Calculated properties

Q: What does r2SCAN give for a (001)-oriented surface of scheelite-type VYO4?
A: The surface energy per unit area is 0.84 J/m².